revTPSS run on Cs2TeSe2 in Cmc2_1, no. 36 finished: electron effective mass = 0.50 mₑ
r²SCAN run on WSnTe4 (tungsten tin telluride) in Imma, no. 74, (110)-oriented surface, 5.6 Å thin film finished: density of states N(E) averaged over approximately E_F ± 0.2 eV = 0.461 states/eV per atom
r²SCAN run on Li2CuO2 (lithium copper oxide) in Immm, no. 71, (010)-oriented surface, 3.7 Å thin film (remark: doubtful: it includes the strain energy of another functional's geometry) finished: specific surface energy = 0.68 J/m2
PBEsol run on YPtGa3 intermetallic in I-4m2, no. 119, (100)-oriented surface, 6.1 Å thin film finished: ⟨d_NN⟩ = 2.596 angstrom, slab thickness between the outermost nuclei = 5.002 angstrom, shortest interatomic contact = 2.465 angstrom